Calculated properties

We ran r2SCAN+rVV10 on the La$_2$Ga$_2$Te(01$\bar{1}$5) surface in R$\bar{3}$m, rhombohedral (outermost layer Ga, subsurface La) and found that its work function is 3.42 eV.